{"formula": "Zr4CSb2As", "case": "(11-20) slab, about 7 Å thick, with Bi for the outermost Sb", "xc": "HSE03", "theoretical band gap [eV]": 0.00}
{"formula": "Hf4Ti2PdSb (hafnium titanium palladium antimonide)", "sg": "Pm", "xc": "PBEsol", "theoretical band gap [eV]": 0.00}
{"formula": "Ta-Nb-W compound Ta2NbW5", "sg": "I4/mmm", "xc": "r²SCAN", "theoretical band gap [eV]": 0.00}
{"formula": "Ti-Pd-Sn compound Ti2Pd2Sn", "sg": "R-3m", "case": "(10-11) surface plane, 3.7 Å film", "xc": "HSE06", "theoretical band gap [eV]": 0.00}
{"formula": "ZnO", "sg": "I4/m", "case": "(110) surface, 11.6 Å film", "xc": "PBEsol", "theoretical band gap [eV]": 1.42, "expt.": "bulk ZnO (P63mc): band gap = 3.44 eV"}
{"formula": "FeN2 (iron nitride)", "sg": "Pnnm", "case": "(010) surface plane, 11.4 Å film", "xc": "LDA", "theoretical band gap [eV]": 0.00}
{"formula": "Ir-Rh compound IrRh4", "case": "(110) slab, about 8 Å thick ({210} on the underlying cubic axes), with Cu for the outermost Rh", "xc": "PBEsol", "theoretical band gap [eV]": 0.00}
{"formula": "Gd2S3", "sg": "Pnma", "case": "(001) surface, 15.1 Å film", "xc": "HSE12", "theoretical band gap [eV]": 1.84, "expt.": "bulk Gd2S3 (phase not stated): band gap = 2.55 eV"}
{"formula": "Sr-Ca-Mg compound SrCa4Mg", "case": "(110) slab, about 8 Å thick (on the ordered crystal's own axes), with Ba for the outermost Ca", "xc": "HSE06", "theoretical band gap [eV]": 0.00}
{"formula": "W-Zn-Al compound WZnAl2", "sg": "I-4m2", "case": "(100) surface plane, 3.7 Å film", "xc": "HSE06", "theoretical band gap [eV]": 0.00}
{"formula": "In2AlSb3", "sg": "Pmmn", "case": "(100) surface, 10.0 Å film", "xc": "LDA", "theoretical band gap [eV]": 0.00}
{"formula": "Ti-Ta-Ni compound TiTa5Ni2", "sg": "P-4m2", "xc": "r²SCAN", "theoretical band gap [eV]": 0.00}
{"formula": "(101) Tl2SeI4 surface", "sg": "I4/mmm", "case": "5.9 Å film", "xc": "PBEsol", "theoretical band gap [eV]": 1.31}
{"formula": "RuO2 (ruthenium oxide)", "sg": "C2/m", "xc": "PBEsol", "theoretical band gap [eV]": 0.00, "expt.": "RuO2 (rutile, P42/mnm): band gap = 0 eV (metallic, no gap)"}
{"formula": "Sc-Cu-Ga compound Sc2CuGa3", "sg": "P3m1", "case": "(11-20) surface plane, 10.5 Å film", "xc": "HSE06", "theoretical band gap [eV]": 0.00}
{"formula": "(100) ordered Hg0.6Zn0.4Te surface", "sg": "Imm2", "case": "8.9 Å film", "xc": "LDA", "theoretical band gap [eV]": 0.85}
{"formula": "Fe7Co", "sg": "I4/mmm", "case": "(100) surface, 5.9 Å film", "xc": "HSE06", "theoretical band gap [eV]": 0.00}
{"formula": "TiMo2S5Se", "sg": "Cm", "xc": "EV93", "remark": "doubtful: the gap is so narrow that the bands may be crossed or inverted", "theoretical band gap [eV]": 0.03}
{"formula": "Sb2SSeTe", "sg": "Cm", "case": "two-dimensional structure, 1 layer", "xc": "r2SCAN+D4", "theoretical band gap [eV]": 0.76}
{"formula": "SrCaI4", "sg": "P2/m", "case": "sheet, 2 layers", "xc": "vdW-DF3-opt2", "theoretical band gap [eV]": 3.82}
{"formula": "Rh-Ni-Zn compound Rh2NiZn3", "sg": "P-3m1", "case": "(10-10) surface plane, 10.8 Å film", "xc": "HSE06", "theoretical band gap [eV]": 0.00}
{"formula": "Nb-Mo-Ru compound Nb3Mo2Ru", "sg": "Cmmm", "case": "(010) surface plane, 13.5 Å film", "xc": "HSE06", "theoretical band gap [eV]": 0.00}
{"formula": "GaAlSe3 (gallium aluminum selenide)", "sg": "Cmc2_1", "case": "two-dimensional structure, 2 layers", "xc": "HSE06+D3", "theoretical band gap [eV]": 2.88}
{"formula": "Mg-La-Al compound MgLa3Al", "sg": "Cmcm", "xc": "HSE12", "theoretical band gap [eV]": 0.00}